Calculated properties

r2SCAN+rVV10 with HSE06 band edges run on β-BeO2H2(101) covered by rhombohedral RbTbSe2(10-14) (remark: 4f levels left out) finished: VBO (RbTbSe2 relative to BeO2H2) = 4.06 eV, CBO (RbTbSe2 relative to BeO2H2) = -1.01 eV
r2SCAN+rVV10 with HSE06 band edges run on I-42d CdSnAs2(110) on I-42d CuAlTe2(110) (remark: not checked against measurements) finished: VBO (CdSnAs2 relative to CuAlTe2) = 0.21 eV, CBO (CdSnAs2 relative to CuAlTe2) = -1.71 eV
r2SCAN+rVV10 with HSE06 band edges run on cubic TlBr(110) covered by cubic AlSb(110) finished: VBO (AlSb relative to TlBr) = 1.36 eV, CBO (AlSb relative to TlBr) = 1.06 eV
r2SCAN+rVV10 with HSE06 band edges run on orthorhombic La3TaO7(110) covered by rhombohedral KLaTe2(0001) finished: VBO (KLaTe2 relative to La3TaO7) = 1.57 eV, CBO (KLaTe2 relative to La3TaO7) = -1.40 eV